DFT results

compound	space group	method	remark	energy of mixing from In and Ga in the I4/mmm structure [meV/atom]
InGa7	I4/mmm	PBEsol	doubtful: the cell and its end members may not have kept one structure	27.26